DFT results

| formula | symmetry | case | method | result |
|---|---|---|---|---|
| LuPtSi2 | Cmcm | - | r2SCAN meta-GGA | root-mean-square Fermi velocity 7.10 10⁵ m/s; plasma frequency along a 5.62 eV; plasma frequency along b 3.48 eV; plasma frequency along c 4.85 eV |
| Ca3Zn4Ge4 | Immm | wavelength: 920, thickness: 10 | r2SCAN meta-GGA | least plasma energy over polarisations 1.33 eV; ratio of the second-greatest to the greatest of the three principal plasma energies 0.60; reflectance at 920 nm 47 %; plasmonic quality −ε1/ε2 at 920 nm 0.00; lightness L* 79; redness a* 0.00 |
| Sn2Sb2Te5 | P-3m1 | - | r2SCAN meta-GGA | magnetic moment 0.00 μB/atom |
| chalcopyrite CdSnAs2(110) slab | - | - | r²SCAN+rVV10 | surface energy 0.68 J/m2 |
| MgCdSe2 | Pna21 | - | r²SCAN+rVV10 | computed least direct gap 2.18 eV |
| HoFeB | P4/nmm | - | r²SCAN+rVV10 | volume 15.3 Å³/atom |
| stannite Cu2BeSnS4 | - | - | HSE06 with spin-orbit coupling where it matters, over all directions | electron effective mass 0.27 m_e |
| K4MgI6 | Im-3m | - | r²SCAN+rVV10 | density 3.23 g/cm³; energy above competing phases 58 meV/atom; cohesive energy 2.80 eV/atom |
| orthorhombic WP | - | - | r²SCAN, with independent particles | film's extinction coefficient k at 365 nm 2.35; film's refractive index n at 365 nm 3.12 |
| defect chalcopyrite HgGa2S4 | - | - | at 0 K, r²SCAN | largest clamped Pockels coefficient r 5.87 pm/V; largest clamped n³r over the permittivity along the field 7.80 pm/V; clamped n³r in the best direction 87.5 pm/V |
| Li3V5O10 | P-1 | - | r²SCAN+U | computed least direct gap 1.06 eV |
| MgMoTeO6 | P21212 | temperature: 300 | Boltzmann equation in PET-MAD, on a structure that the potential relaxed and DFT didn't | mean lattice thermal conductivity at 300 K by the Boltzmann equation in a learned potential 2.67 W/(m K); lattice thermal conductivity in its best direction at 300 K by the Boltzmann equation in a learned potential 3.81 W/(m K); lattice thermal conductivity in its worst direction at 300 K by the Boltzmann equation in a learned potential 1.01 W/(m K); ratio of the best direction's lattice thermal conductivity to the worst's at 300 K by the Boltzmann equation in a learned potential 3.79; mean lattice thermal conductivity with one isotope of each element at 300 K by the Boltzmann equation in a learned potential 2.69 W/(m K); mean width of the phonons, as a share of their frequency, at 300 K by the Boltzmann equation in a learned potential 2.80 % |